DFT results

rhombohedral YOF (R-3m), interstitial Y | r²SCAN with HSE06 band edges | unpaired electrons (charge +1): 2